Task: estimate the r2SCAN result for orthorhombic FOSc (space group Fddd, no. 70).
Answer: density 3.60 g/cm³, energy above competing phases 79 meV/atom and cohesive energy 6.58 eV/atom

Q: What does r2SCAN give for hexagonal B12Mg2Nb3Y2 (space group P-6m2, no. 187)?
A: The density is 5.18 g/cm³, the energy above competing phases is 26 meV/atom, the cohesive energy is 6.19 eV/atom and the states at Fermi level is 0.18 per eV per atom.

Task: estimate the r2SCAN+rVV10 result for orthorhombic AlBrO (space group Pmmn, no. 59).
Answer: density 4.15 g/cm³, energy above competing phases 50 meV/atom and cohesive energy 5.07 eV/atom

Task: estimate the r2SCAN result for orthorhombic Al12HSc2 (space group Cmmm, no. 65) (spin polarization neglected).
Answer: density 2.92 g/cm³, cohesive energy 3.74 eV/atom and states at Fermi level 0.369 per eV per atom

Q: What does r2SCAN+rVV10 give for orthorhombic AlO4V (space group Cmcm, no. 63)?
A: The density is 3.69 g/cm³, the energy above competing phases is 10 meV/atom and the cohesive energy is 6.23 eV/atom.

Q: What does PBEsol give for tetragonal Ag2LuPd (space group P4/mmm, no. 123)?
A: The density is 11.44 g/cm³ and the states at Fermi level is 0.61 per eV per atom.

Task: estimate the PBEsol result for tetragonal In5NdRh (space group P4/mmm, no. 123).
Answer: density 8.53 g/cm³ and states at Fermi level 0.28 per eV per atom

Task: estimate the PBEsol result for LaIrSi3 (space group I4mm).
Answer: density 7.76 g/cm³ and states at Fermi level 0.32 per eV per atom

Task: estimate the r2SCAN result for orthorhombic FHfN (space group Pbcm, no. 57).
Answer: density 9.35 g/cm³ and cohesive energy 6.86 eV/atom

Task: estimate the r2SCAN+rVV10 result for rhombohedral F6ScTl (space group R-3, no. 148).
Answer: density 5.28 g/cm³, energy above competing phases 41 meV/atom and cohesive energy 4.62 eV/atom

Task: estimate the PBE result for orthorhombic LaNi (space group Cmcm, no. 63).
Answer: density 7.11 g/cm³, cohesive energy 4.82 eV/atom and states at Fermi level 0.81 per eV per atom

Task: estimate the r2SCAN+rVV10 result for tetragonal AuBiRa (space group I41md, no. 109).
Answer: density 10.19 g/cm³, energy above competing phases 52 meV/atom, cohesive energy 3.47 eV/atom and states at Fermi level 0.10 per eV per atom

Q: What does r2SCAN give for orthorhombic NiZr2 (space group Cmcm, no. 63)?
A: The density is 7.07 g/cm³, the energy above competing phases is 74 meV/atom, the cohesive energy is 5.58 eV/atom and the states at Fermi level is 1.05 per eV per atom.
Experimentally, NiZr2 (I4/mcm) has a density of 7.234 g/cm³ (single crystal, 293 K).

Task: estimate the PBEsol result for orthorhombic CuGeLu (space group Pnma, no. 62).
Answer: density 10.10 g/cm³ and states at Fermi level 0.26 per eV per atom

Q: What does r2SCAN give for orthorhombic EuF3 (space group Cmcm, no. 63)?
A: The density is 6.83 g/cm³, the energy above competing phases is 20 meV/atom and the cohesive energy is 5.18 eV/atom.
Measurements on EuF3 (Pnma) find a density of 6.79 g/cm³.

Q: What does PBEsol give for orthorhombic BaCdGeS4 (space group Ama2, no. 40)?
A: The density is 4.12 g/cm³.
In experiments on BaCdGeS4 (orthorhombic, Fdd2), the density is 3.96 g/cm³ (directly measured, not X-ray).

Q: What does r2SCAN give for SrZnF4 (space group Cmc21)?
A: The density is 4.64 g/cm³, the energy above competing phases is 15 meV/atom and the cohesive energy is 4.53 eV/atom.

Q: What does r2SCAN give for MgNiSi (space group P4/nmm)?
A: The density is 4.14 g/cm³, the energy above competing phases is 45 meV/atom, the cohesive energy is 4.06 eV/atom and the states at Fermi level is 0.49 per eV per atom.

Q: What does r2SCAN give for Li2Ca4O5 (space group P-3m1)?
A: The density is 3.13 g/cm³, the energy above competing phases is 13 meV/atom and the cohesive energy is 5.20 eV/atom.

Q: What does r2SCAN give for orthorhombic HORb (space group Pnma, no. 62)?
A: The density is 3.28 g/cm³ and the cohesive energy is 3.36 eV/atom.
When HORb (P21/m) is measured, the density is 3.203 g/cm³ (284 K).

Task: estimate the r2SCAN+rVV10 result for orthorhombic Al2S2Te (space group Cmc21, no. 36).
Answer: density 3.23 g/cm³, energy above competing phases 52 meV/atom and cohesive energy 4.19 eV/atom

Q: What does r2SCAN+rVV10 give for Th2N2Te (space group I4/mmm)?
A: The density is 9.42 g/cm³, the energy above competing phases is -360 meV/atom and the cohesive energy is 7.11 eV/atom.
As measured, it has a density of 9.44 g/cm³ ((Na0.25Bi0.75)2O2Cl type, X-ray density).

Task: estimate the PBE result for Ba2PtAu (space group Fm-3m) (no spin).
Answer: density 9.17 g/cm³, cohesive energy 3.81 eV/atom and states at Fermi level 0.49 per eV per atom

Q: What does r2SCAN give for tetragonal Ba3Os4P6Re2 (space group I4/mmm, no. 139)?
A: The density is 9.45 g/cm³, the energy above competing phases is 19 meV/atom, the cohesive energy is 5.68 eV/atom and the states at Fermi level is 0.46 per eV per atom.